First-principles data

When orthorhombic CoNi$_5$ in Cmmm, orthorhombic is calculated with r2SCAN, the states at the Fermi level per eV per atom of its element (Co 3d) is 1.29 and the states at the Fermi level per eV per atom of its element (Ni 3d) is 0.78.
When tetragonal LaZrCo in P4/nmm, tetragonal is calculated with r2SCAN, the electrons per atom (filled shells, La 5d) is 2.5, the band centre from the Fermi level (filled shells, La 5d) is -1.63 eV, the electrons per atom (filled shells, La 4f) is 0.2, the band centre from the Fermi level (filled shells, La 4f) is -1.40 eV, the electrons per atom (filled shells, Zr 4d) is 3.1 and the band centre from the Fermi level (filled shells, Zr 4d) is -1.83 eV.